gallium arsenide in F-43m, cubic, As-site Te at the As-core Frank partial dislocation of vacancy character, Burgers vector 1/3⟨111⟩, line along ⟨110⟩, fault plane (111), lowest core structure found, one defect per 16.0 Å of line by HSE06 on r²SCAN geometries (remark: not checked against measurements; includes the potential of a charged line, which depends on the cell) -> charge transition level ε(+1/-1) at the dislocation core, relative to the bulk VBM 0.82 eV
Si in Fd-3m, Ag on Si's site at the 30° Shockley partial, Burgers vector 1/6⟨112⟩, line along ⟨110⟩, glide plane (111), core structure: glide set, with its core atoms paired along the line, one defect per 15.4 Å of line by HSE06 on r²SCAN geometries (remark: not checked against measurements) -> Fermi level above the bulk VBM at which the defect in the bulk changes between charge states -1 and -2 1.13 eV
InP in F-43m, In vacancy at the P core of the perfect 60° dislocation, Burgers vector 1/2⟨110⟩, line along ⟨110⟩, glide plane (111), core structure: glide set, with a 5/7 ring and a single period, one defect per 16.7 Å of line by HSE06 on r²SCAN geometries (remark: not checked against measurements; includes the potential of a charged line, which depends on the cell; a neighbour fills the vacancy at the core or in the bulk) -> charge transition level ε(+1/-1) at the dislocation core, relative to the bulk VBM 1.01 eV
silicon carbide in P6_3mc, hexagonal, Mg_Si at a 90° Si-core Shockley partial on the (0001) basal plane, 4H polytype, Burgers vector 1/3⟨1-100⟩, line along ⟨11-20⟩, glide plane (0001), core structure: glide set, with the single-period reconstruction, one defect per 12.3 Å of line by HSE06 on r²SCAN geometries (remark: not checked against measurements) -> Fermi level above the bulk VBM at which the defect in the bulk changes between charge states 0 and -1 0.68 eV, Fermi level above the bulk VBM at which the defect in the bulk changes between charge states -1 and -2 1.15 eV